DFT results

In(O2)F4 (C2/m)
functional: r2SCAN+rVV10
in-plane electron effective mass: 12 m_0
density-of-states mass of conduction electrons: 7.2 m_0
effective density of states in the conduction band at 300 K: 4.8e+20 cm^-3
energy of the next same-spin conduction band above the lowest conduction band: 0.64 eV
mh: 3.6 m_0
hole effective mass parallel to the layers: 2.9 m_0

Na2AgScF6 (R3)
functional: r2SCAN
shortest Sc–F distance: 2.01 Å
shortest Na–F distance: 2.22 Å
shortest Ag–F distance: 2.36 Å

La2PdGa2 (C2/m)
functional: r2SCAN
interband imaginary permittivity ε″ at 0.5 eV: 50
interband imaginary permittivity ε″ at 0.75 eV: 38
interband imaginary permittivity ε″ at 1 eV: 39
interband imaginary permittivity ε″ at 1.25 eV: 37
interband imaginary permittivity ε″ at 1.5 eV: 30
interband imaginary permittivity ε″ at 2 eV: 24

Er5(BO3)2F9 (C2/c)
functional: r2SCAN
stiffness coefficient c44: 78.7 GPa
stiffness coefficient c55: 57.3 GPa
stiffness coefficient c66: 65.4 GPa
stiffness coefficient c15: 18.0 GPa
stiffness coefficient c25: -10.9 GPa
stiffness coefficient c35: -5.2 GPa

α-TiPd
functional: r2SCAN
electronic density of states at the Fermi level N(EF): 0.91 per eV per atom

Na2Ni(SeO4)2 (P-1)
functional: HSE06
largest sphere-integrated Ni moment magnitude: 1.72 Bohr magnetons

La5Ir19P12 (P-62m)
functional: r2SCAN
resistivity × MFP, worst axis: 141 ×10⁻¹⁶ Ω m²

Y2FeGe2 (C2/m)
functional: r2SCAN
stiffness coefficient c46: 4.3 GPa

NiIrZnIn (F-43m)
functional: r2SCAN
volume: 15 Å³/atom

Sc2CO (Pmmn)
functional: r2SCAN
stiffness coefficient c11: 359 GPa
stiffness coefficient c12: 90.4 GPa
stiffness coefficient c13: 68.2 GPa
stiffness coefficient c22: 369 GPa
stiffness coefficient c23: 91.7 GPa
stiffness coefficient c33: 338 GPa

Y2PtAgAl4 (Amm2)
functional: r2SCAN
modulus of rigidity (G): 63.6 GPa
elastic modulus: 158 GPa
negative ratio of transverse to axial strain: 0.24
density ρ: 6.38 g/cm³
modulus of hydrostatic compression: 99.0 GPa
universal anisotropy index A^U: 0.48

Pd2Zn3In (P6/mmm)
functional: r2SCAN
Zn–Zn nearest-neighbor distance: 2.54 Å
shortest Pd–Zn distance: 2.62 Å
shortest Pd–In distance: 2.93 Å

TiMn3Ga2C2 (P3m1)
functional: r2SCAN
average Bader volume per Ti atom: 9.6 Å³
average Bader volume per Mn atom: 9.9 Å³
average Bader volume per Ga atom: 17.5 Å³
average Bader volume per C atom: 10.1 Å³

Zr2Co2Al (P4/mbm)
functional: r2SCAN
4d orbital population per Zr atom (occupied states): 3.2
band center ε_4d − EF of occupied Zr states: -2.19 eV
3d orbital population per Co atom (occupied states): 7.8
band center ε_3d − EF of occupied Co states: -2.16 eV
3p orbital population per Al atom (occupied states): 2.4
band center ε_3p − EF of occupied Al states: -2.54 eV

YNiZn4 (P-6m2)
functional: r2SCAN
modulus of rigidity (G): 52.7 GPa
elastic modulus: 135 GPa
negative ratio of transverse to axial strain: 0.28
density ρ: 7.19 g/cm³
modulus of hydrostatic compression: 104 GPa
universal anisotropy index A^U: 0.07

Sc2NH2 (P-3m1)
functional: r2SCAN
plasma frequency: 3.89 eV
Fermi velocity vF (rms): 4.33 ×10⁵ m/s
ρ0λ product: 14.9 ×10⁻¹⁶ Ω m²
ωp,min: 3.72 eV
maximum Drude plasma frequency: 4.21 eV
best-axis ρλ: 12.0 ×10⁻¹⁶ Ω m²

CrFeNi (I4mm)
functional: r2SCAN
resistivity × MFP, worst axis: 44.7 ×10⁻¹⁶ Ω m²
degree of spin polarization of the current: 50 %

Cs2AgZn2F7 (I4/mmm)
functional: r2SCAN
volume: 16 Å³/atom

C3H5N5O (P21/c)
functional: r2SCAN+rVV10
density-of-states mass of conduction electrons: 1.9 m_0
effective density of states in the conduction band at 300 K: 6.4e+19 cm^-3
spacing of the two lowest CBs: 0.07 eV
mh: 2.3 m_0
hole DOS mass mdh: 2.4 m_0
effective DOS Nv (T = 300 K): 9.2e+19 cm^-3

V12O29 (P-1)
functional: r2SCAN+U
3d orbital population per V atom (occupied states): 2.9
centroid of the occupied V 3d PDOS (E_VBM = 0): -4.83 eV
2p orbital population per O atom (occupied states): 4.7
centroid of the occupied O 2p PDOS (E_VBM = 0): -4.16 eV

Ba2Mg3AlGe4 (P-4m2)
functional: r2SCAN
stiffness coefficient c11: 85.3 GPa
stiffness coefficient c12: 33.9 GPa
stiffness coefficient c13: 29.5 GPa
stiffness coefficient c33: 93.1 GPa
stiffness coefficient c44: 35.4 GPa
stiffness coefficient c66: 29.6 GPa

MnPt3Ga2 (C2/m)
functional: r2SCAN
average QTAIM charge of Mn: 0.98 e
average QTAIM charge of Pt: -0.84 e
average QTAIM charge of Ga: 0.77 e

ScAgAs2 (P4/nmm)
functional: r2SCAN
ΔHf: -0.7 eV atom⁻¹

ZnNiMnF6 (P-31c)
functional: r2SCAN+U shifted to the HSE06 gap
static index of refraction (electronic only): 1.53
high-frequency dielectric constant ε∞: 2.34
index of refraction at 589 nm: 1.54
Δn (long-wavelength limit): 0.019
optical birefringence at 589 nm: 0.020
Abbe number Vd: 64

ZrGeSb (P4/nmm)
functional: r2SCAN
reflectance at 450 nm: 52 %
reflectance at 550 nm: 50 %
reflectance at 633 nm: 49 %
reflectance at 650 nm: 48 %

ordered Zr0.5Ti0.5S2 (P2/m)
functional: r2SCAN+rVV10
bulk modulus B: 40 GPa

RbAcTiSe4 (P21/m)
functional: r2SCAN+rVV10
electric field gradient Vzz at Ti: -2.74 ×10²¹ V/m²
asymmetry parameter of the electric field gradient at Ti: 0.29
Ti NQCC (absolute value): 16.4 MHz
highest ν_NQR(Ti): 3.48 MHz

Ba7Br2Cl12 (P-6)
functional: r2SCAN+rVV10
5p orbital population per Ba atom (occupied states): 6.0
centroid of the occupied Ba 5p PDOS (E_VBM = 0): -10.56 eV
4p orbital population per Br atom (occupied states): 5.8
centroid of the occupied Br 4p PDOS (E_VBM = 0): -0.41 eV
3p orbital population per Cl atom (occupied states): 5.8
centroid of the occupied Cl 3p PDOS (E_VBM = 0): -1.22 eV

CrNi4Ru (C2/m)
functional: r2SCAN
average QTAIM charge of Cr: 0.87 e
average QTAIM charge of Ni: -0.16 e
average QTAIM charge of Ru: -0.23 e

Li4ZrS4 (C2/m)
functional: r2SCAN
average Bader volume per Li atom: 3.8 Å³
average Bader volume per Zr atom: 12.4 Å³
average Bader volume per S atom: 34.5 Å³

Ge2O3F2 (P-1)
functional: r2SCAN
hull distance: 89 meV/atom
E_coh: 4.56 eV atom⁻¹
density ρ: 5.62 g/cm³

MgHfCu2 (P4/mmm)
functional: r2SCAN
electric field gradient Vzz at Mg: -1.00 ×10²¹ V/m²
asymmetry parameter of the electric field gradient at Mg: 0.00
Mg NQCC (absolute value): 4.83 MHz
highest ν_NQR(Mg): 1.45 MHz
electric field gradient Vzz at Hf: 6.47 ×10²¹ V/m²
asymmetry parameter of the electric field gradient at Hf: 0.00